GaN, B substituting for Ga adjacent to Fe substituting for Ga, charge 0, spin 5/2, about C1 symmetry, nucleus: Fe with 4 N at 1.95 to 2.02 Å, part of the defect and with the most spin; DD-PBE0 on HSE06 geometries (remark: transition-metal guests' couplings missed their lab check; the orbital term is left out, and may be large); isotropic ⁵⁷Fe hyperfine coupling a: -14.5 MHz; axial ⁵⁷Fe hyperfine coupling b (A∥ = a + 2b): -0.17 MHz
monoclinic Ga₂O₃, Be substituting for Ga adjacent to Fe substituting for Ga, charge -1, spin 5/2, on the Ga site with 4 O at a mean 1.84 Å and the Ga site with 6 O at a mean 2.00 Å, about C1 symmetry, nucleus: Fe with 6 O at 1.91 to 2.26 Å, part of the defect and with the most spin; DD-PBE0 on HSE06 geometries (remark: transition-metal guests' couplings missed their lab check; the orbital term is left out, and may be large); isotropic ⁵⁷Fe hyperfine coupling a: -20.8 MHz; axial ⁵⁷Fe hyperfine coupling b (A∥ = a + 2b): 0.11 MHz